Simulation summary

| formula | space group | case | method | remark | result |
|---|---|---|---|---|---|
| AlInPSb | P$\bar{4}$m2 | - | WC | - | ΔE$_{f}$ -0.18 eV/atom |
| Zn7S4Se3 | R3m | R3m order with 43% unlike pairs | Stillinger-Weber (force field) | - | energy relative to the R3m ordering with 29% unlike pairs 1.197 meV/atom |
| NbVO$_{5}$ | Pm | +1.6% equibiaxial strain in (001), other strain components zero | DFT-PBEsol | doubtful | CBM effective mass 0.75 m₀ |
| In$_{4}$Cu | I4/mmm | - | r2SCAN+rVV10 | - | electronic density of states near the Fermi level (within about 0.2 eV) 0.421 states/eV per atom |
| FeCuSeTe | Pmm2 | - | DFT (LDA) | doubtful | electronic density of states near the Fermi level (within about 0.4 eV) 0.406 states/eV per atom |
| dyscrasite (Ag$_{3}$Sb) | Pmm2 | -0.8% [100] uniaxial strain | DFT-PBEsol | - | electronic density of states near the Fermi level (within about 0.2 eV) 0.275 states/eV per atom; mean magnitude of the group velocity on the Fermi surface 9.318 10⁵ m/s; total energy per atom referenced to zero strain 0.284 meV/atom; axial stress under uniaxial loading (tensile positive) -0.624 GPa |
| YIn$_{4}$Sb$_{3}$N$_{8}$ | P3m1 | - | DFT-PBEsol | - | electronic density of states near the Fermi level (within about 0.4 eV) 0.162 states/eV per atom |
| AgHF2 | R-3m | on the lattice of NaHF2 | HSE06@PBE | - | calculated smallest valence-to-conduction band gap at the same k-point 3.285 eV |
| Sr2ZrSnO6 | P4/mcc | - | rigid-ion Morse (force field) | - | highest Gamma-point phonon wavenumber of the calculated cell 927.7 cm-1; total-energy difference E − E(ordered I4/m) 1.502 meV/atom |
| RuWSi | P$\bar{6}$2m | - | PET-OMat-S (machine-learned potential) | - | cell volume per atom 14.2 Å^3/atom |
| Mg3ZnO4 | Pm-3m | -1% biaxial strain in the (001) plane | rigid-ion Morse (force field) | - | total energy per atom referenced to zero strain 2.015 meV/atom; average in-plane stress (tensile positive) -3.530 GPa |
| Si2N2O | Cmc21 | - | GW (G₀W₀@PBE) | - | calculated band gap E$_{g}$ 7.09 eV |
| NiPtFeMn | Pmmm | +2.4% [100] uniaxial strain | DFT-r2SCAN | - | net magnetization 2.01 μB per atom |
| GaIn$_{6}$P$_{5}$As$_{2}$ | I4mm | biaxial ε$_{∥}$ = +2.4%, (001) plane | DFT-r2SCAN | - | strain along the (001) plane normal -3.457 % |
| ordered W$_{0.5}$Mo$_{0.5}$O$_{2}$ | P$\bar{6}$m2 | - | PBE+U+D3(BJ) | - | calculated band gap E$_{g}$ 0.00 eV |
| ZnSnS$_{2}$ | P$\bar{6}$m2 | - | r2SCAN+rVV10 | - | cell volume per atom 27.2 Å^3/atom |